Computed values

compound, space group, case, theory, remark, result
"P6/mmm YSi2(10-11) on P4/nmm BaZrN2(001), fit 2", -, -, r2SCAN+rVV10 with HSE06 band edges, this method failed a lab check: a barrier's change between two metals on one substrate, electron barrier 1.64 eV; hole barrier 0.342 eV
orthorhombic Rb2PtS2(011) on a trigonal La2O3(0001) substrate, -, -, r2SCAN+rVV10, -, work of separation 0.502 J/m²; shortest distance across 2.78 Å; interface dipole -1.11 eV
"R-3c AlF3(0001) on R-3c Al2O3(0001), fit 2", -, -, r2SCAN+rVV10, -, work of separation 1.03 J/m²; shortest distance across 1.77 Å; interface dipole 1.05 eV
I-42m Zr3GeO8(101) on Pnna BiTaO4(010), -, -, r2SCAN+rVV10, -, work of separation 1.26 J/m²; shortest distance across 2.07 Å; interface dipole 0.787 eV
orthorhombic Sr2PdO3(101) on a monoclinic Gd3BiO3(001) substrate, -, -, r2SCAN+rVV10, -, work of separation 2.34 J/m²; shortest distance across 2.24 Å; interface dipole -1.39 eV
Pm-3m ZrRh3(111) on P-31m SrSb2O6(11-20), -, -, r2SCAN+rVV10, -, shortest distance across 2.02 Å; interface dipole -0.0770 eV
rhombohedral SrNiF6(11-20)/hexagonal MoSe2(0001) heterojunction, -, -, r2SCAN+rVV10 with HSE06 band edges, -, valence offset (film less substrate) -3.13 eV; conduction offset (film less substrate) -0.698 eV
tetragonal Zr5Te4(110) on a X1-La2SiO5(10-1) substrate, -, -, r2SCAN+rVV10, -, shortest distance across 2.11 Å; interface dipole 1.10 eV
cubic InSb(110)/cubic CsPbCl3(110) heterojunction, -, -, r2SCAN+rVV10 with HSE06 band edges, -, valence offset (film less substrate) 1.34 eV; conduction offset (film less substrate) -0.125 eV
"wurtz-kesterite Ag2ZnSiS4(010) on a monoclinic BiVO4(110) substrate, fit 2", -, -, r2SCAN+rVV10, -, work of separation 0.506 J/m²; shortest distance across 1.97 Å; interface dipole 1.11 eV
"Si1−xGex (x = 0.3125)/Si1−xGex (x = 0.59375), (110) orientation, at the in-plane lattice constant of Si", -, -, HSE06+SOC, -, electron barrier from the first layer into the second 0.0697 eV; hole barrier from the first layer into the second -0.301 eV; calculated first layer's gap 0.848 eV; calculated second layer's gap 0.616 eV
"Fm-3m TiN(100) on Fmmm Rb2P3(011), fit 2", -, -, r2SCAN+rVV10, this method failed a lab check: work of separation, work of separation 0.508 J/m²
Fe4Si2Y, "Pnnm, No. 58", (120) surface, r2SCAN, -, surface energy 1.9 J/m2
hexagonal La(0001) on a bcc Ta(110) substrate, -, -, r2SCAN+rVV10, -, work of separation 2.84 J/m²; shortest distance across 2.92 Å; contact potential -1.59 eV
bcc Mo(111) on a tetragonal Ba4Sb2O(001) substrate, -, -, r2SCAN+rVV10, -, shortest distance across 2.88 Å; interface dipole 1.47 eV
interface between Sb(0001) and baddeleyite-type ZrO2(−111), -, -, r2SCAN+rVV10, this method failed a lab check: a work of adhesion's change between two substrates, work of separation 0.430 J/m²; work of adhesion (at most twice the metal's surface energy) 0.432 J/m²; contact angle 64.1 degrees